- Ca23Ge4VO32 (Cmmm): HSE06 (remark: the magnetic order is undecided) maximum local moment m_max 2.31 μB, magnetic polarization J 0.04 T
- MgPd8Sb2 (Immm): r2SCAN average volume per atom 16.6 A^3/atom